OH-terminated α-cristobalite SiO$_{2}$(101) bearing 4.9 single Si–OH groups per square nanometer, surface O atom (bonded to Si, and to Mg of the adsorbate; 0.3 Å below the adsorbate-free surface's top heavy atom) beside the adsorbed product of the step O-Mg(C5H5)* + O3 → O-Mg(C5H5O3)* (earlier: MgCp2 binds at O-H and loses Cp as CpH), θ = 0.61 nm⁻² | r²SCAN+rVV10 (remark: the product may have lower forms) | bond distance R(O–Si) 1.57 Å | length of the O-Mg bond to the adsorbed species 1.90 Å
o-HfO$_{2}$ in #29, complex formed by a substitutional yttrium impurity at the hafnium site and a substitutional yttrium impurity at the hafnium site, charge state -1, total spin 1/2, approximate point group C1 | hybrid DFT (HSE06) (remark: this charge is never the stable one; the electron may be partly the host's own) | total net spin on hafnium atoms -0.04 electrons | total net spin on oxygen atoms 1.04 electrons | total net spin on yttrium atoms 0.00 electrons
OH/H-terminated Si(100)-(2×1) (one of each per dimer, all OH on the same side of the dimer row), S atom (in Cl2S, which has no bond to the surface; bonded to 2 Cl) of reacted SOCl2 (split into Cl2S (with no bond to the surface) and O (on Si)), θ = 0.85 nm⁻² | r²SCAN+rVV10 (remark: the surface is metastable, as it has a lower form; other products may be lower) | shortest S–Cl bond 2.03 Å | S-Cl bond length (max) 2.04 Å | height along the surface normal, measured from the adsorbate-free slab's topmost heavy atom 1.5 Å
CHOH on the Ru(0001) surface at a p-cymene precoverage of 0.6 molecules nm⁻², 1.59 nm² cell, cymene: p-cymene | RPBE//rev-vdW-DF2 (remark: the same calculation in rev-vdW-DF2 missed its lab check on clean surfaces; an adsorbed state may be short-lived; the clean surface's cell may differ in width) | ΔE$_{ads}$ relative to the clean surface (positive = weaker adsorption) 0.17 eV
Ga$_{2}$O$_{3}$ (amorphous), reaction Ga-O + H2S → Ga-SH + H-O of one molecule with one Ga-O bond, for one representative 1.85 Å Ga–O bond, attacked Ga coordinated by 5 O, leaving O by 2 Ga, Ga–O–Ga angle 126° | transition-state theory on r²SCAN+rVV10 (remark: not checked against measurements; a learned potential made the glass; other bonds change too; the search is unsure in glasses with a metal; rough, as the saddle's unstable mode wasn't resolved; the attacked bond doesn't fully break; no tunnelling or back reaction) | decadic logarithm of the rate coefficient in s⁻¹ for a molecule in the site neighbouring the bond at 400 °C 9.6 | reaction rate per bond at 400 °C in equilibrium with a gas reservoir at 1 bar (log10 of the value in s⁻¹) -11.2 | decadic logarithm of the rate coefficient in s⁻¹ for a molecule in the site neighbouring the bond at 900 °C 11.0 | reaction rate per bond at 900 °C in equilibrium with a gas reservoir at 1 bar (log10 of the value in s⁻¹) -4.7
chd* → cyclo[CH$_{2}$CHCHCHCHCH]* + H* on Mo(110) at a N(CH$_{3}$)$_{2}$ precoverage of 3.6 nm⁻², 1.12 nm² cell, chd: 1,3-cyclohexadiene | r²SCAN+rVV10//rev-vdW-DF2 (remark: the same calculation in rev-vdW-DF2 missed its lab check on clean surfaces' barriers; the layer rearranges into a higher form than its reference, and a lower one may exist; any barrier to entering the layer is left out) | TS energy vs. gas-phase reactant -1.25 eV
Si-site Sb at the commensurate B20 CoSi(001)/TiN(111) heterointerface, N-terminated on the TiN side, 1 solute per 1.15 nm², 6:15 surface unit cell match, twist angle 0°, TiN strain 1.5% and -2.4% | DFT-PBEsol (remark: not checked against measurements; an idealized interface, with no sites tried inside the TiN; the interface was relaxed in a higher electronic state) | segregation energy at the most stable site, relative to a substitutional site in bulk CoSi (negative = favorable segregation) -1.42 eV